Relaxed structures from a DFT study of a free-standing 1.31 nm thick (0001) film of TaSi2 (P6222); 6 atomic layers

They can include metastable forms, forms that only their symmetry keeps from distorting, and reference structures, such as a clean host or a free molecule. Many lattices were held, and may come from another functional.

A film (12 Si and 6 Ta atoms), relaxed in PBEsol:
18
Lattice="4.7827 0 0 2.3914 4.142 0 0 0 25.9" pbc="T T F"
Si 1.226 0.726 7.409
Si 5.948 3.415 7.409
Ta 3.587 2.071 7.572
Ta 2.391 0 9.684
Si 4.782 1.303 9.656
Si 2.392 2.839 9.656
Si 3.638 0.671 11.857
Ta 1.196 2.071 11.854
Si 3.536 3.471 11.857
Si 1.144 0.671 14.043
Ta 3.587 2.071 14.046
Si 6.03 3.471 14.043
Ta 2.391 0 16.216
Si 4.783 1.303 16.244
Si 2.391 2.839 16.244
Ta 1.196 2.071 18.328
Si 3.556 0.726 18.491
Si 3.618 3.415 18.491

A film (12 Si and 6 Ta atoms), relaxed in r2SCAN:
18
Lattice="4.7827 0 0 2.3914 4.142 0 0 0 25.9" pbc="T T F"
Si 1.243 0.732 7.39
Si 5.931 3.41 7.39
Ta 3.587 2.071 7.56
Si 4.781 1.296 9.645
Si 2.393 2.846 9.645
Ta 2.391 0 9.678
Ta 1.196 2.071 11.849
Si 3.646 0.668 11.853
Si 3.528 3.474 11.853
Si 1.137 0.668 14.047
Si 6.037 3.474 14.047
Ta 3.587 2.071 14.051
Ta 2.391 0 16.222
Si 4.785 1.296 16.255
Si 2.389 2.846 16.255
Ta 1.196 2.071 18.34
Si 3.54 0.732 18.51
Si 3.635 3.41 18.51
